Simulation summary

Crystal  Space group  System  Functional  Mean lattice thermal conductivity in grains of 20 nm at 300 K by the Boltzmann equation in a learned potential, with one element's mass changed [W/(m K)]
ordered Ga0.2Al0.8N  R3m  temperature: 300, grain: 20, mass of: Ga, mass: 27.0  Boltzmann equation in PET-MAD, on a structure that the potential relaxed and DFT didn't, with Ga's mass set to 27  32.06